Ir(111) (clean surface), surface Ir atom (bonded to 9 Ir, and to I of the adsorbate; level with the adsorbate-free surface's top heavy atom; one of 5 alike) beside intact adsorbed TiI4, coverage 0.98 per nm²
functional: PBEsol ΔSCF on r²SCAN+rVV10 geometries
remark: its lab check passed, but had no case like this; partly dissociated, with a bond stretched by over 18%; at best metastable, as a reacted form is lower
core-level Ir 4f7/2 binding energy (from the Fermi level, calibrated to one measured line): 60.48 eV
core-level Ir 4f7/2 binding-energy shift (relative to the substrate's own line): -0.32 eV